Simulation summary

1. LaYAl2O6 (P4/mmm, #123), uniaxial strain ε = -1.6% along [001]: PBEsol avg. transverse strain ε_T 0.413 %